Simulation summary

* barium bromide (space group P31m), neutral missing Ba atom (VBa) (site 2 of 2), 27 atoms/cell: DFT-r2SCAN M_tot per cell 2 μB, largest on-site spin moment 0.179 μB
* Ga6PdCe (space group P4/mmm), substitutional Li on the Ga site (LiGa) (next to 5 Ga), 1-in-24 replacement: DFT-r2SCAN (remark: doubtful: the cells may be in different spin or electronic states, so their differences needn't come from the stated change) M_tot per cell 3.776 μB
* Zn2SrK2S4 (space group C2/m), neutral missing K atom (VK), 27 atoms/cell: DFT-r2SCAN (remark: doubtful) M_tot per cell 0.333 μB, largest on-site spin moment 0.039 μB
* 15R-zinc sulphide, substitutional Nb on the Zn site (NbZn) (site 4 of 5), with 20% niobium: DFT-r2SCAN (remark: doubtful: the moment doesn't fit the electron count, so bands are partly filled on this k-mesh) M_tot per cell 1.49 μB, largest on-site spin moment 0.999 μB
* CsAcS2 (space group R3m), neutral Ac-on-Cs antisite, 28-atom cell: TASK (remark: doubtful) M_tot per cell 1.993 μB
* post-perovskite magnesium metagermanate (space group Cmcm), substitutional Mo on the Ge site (MoGe), 1-in-6 replacement: DFT-PBEsol M_tot per cell 2 μB
* Cu5Sc5O13 (space group P1), substitutional Y on the Sc site (YSc) (site 3 of 5), with 10% yttrium: r2SCAN+D3(BJ)-ATM M_tot per cell 4 μB, largest on-site spin moment 0.595 μB
* Ba2CN2I2 (space group C2/m), neutral C on the I site (CI), 28 atoms/cell: DFT (LDA) M_tot per cell 3 μB, largest on-site spin moment 2.598 μB
* TiHfGe2O8 (space group Pm), substitutional N on the O site (NO) (site 7 of 8), 1-in-32 replacement: DFT-r2SCAN M_tot per cell 1 μB, largest on-site spin moment 0.726 μB
* VMo2WTe8 (space group P-6m2), neutral Mo self-interstitial (Mo_i), 36 atoms/cell: r2SCAN+rVV10 (remark: doubtful: the moment doesn't fit the electron count, so bands are partly filled on this k-mesh) M_tot per cell 0.625 μB, largest on-site spin moment 0.261 μB
* Ba2SiSe4 (space group Ama2), substitutional B on the Si site (BSi), 1-in-4 replacement: DFT-PBEsol M_tot per cell 0.999 μB, largest on-site spin moment 0.171 μB
* MnTiO4 (space group P21/c), neutral Ti on the Mn site (TiMn), 36 atoms/cell: DFT-r2SCAN M_tot per cell 3 μB, largest on-site spin moment 2.563 μB
* ilmenite-type zinc metagermanate (space group R-3), substitutional Au on the Ge site (AuGe), 1-in-8 replacement: vdW-DF-cx M_tot per cell 0.999 μB, largest on-site spin moment 0.361 μB
* thiogallate-type cadmium thioaluminate, neutral missing Al atom (VAl) (site 1 of 2), 35 atoms/cell: DFT-r2SCAN M_tot per cell 1 μB, largest on-site spin moment 0.136 μB
* rhombohedral zinc germanate, substitutional Bi on the Ge site (BiGe), 1-in-6 replacement: DFT-r2SCAN M_tot per cell 1 μB, largest on-site spin moment 0.291 μB
* VSr3N3 (space group Cmcm), neutral missing vanadium atom (Va_V), 28 atoms/cell: GAM M_tot per cell 3 μB, largest on-site spin moment 0.740 μB